r2SCAN on r2SCAN+rVV10 geometries predicts that intact adsorbed acetic acid on hydroxylated α-Al2O3(1-102) surface with 4.1 terminal and 4.1 bridging OH groups per nm² (at a coverage of 0.82/nm²) (remark: a bond of the surface opens) has a change in vacuum level on adsorption (after minus before) of -0.40 eV.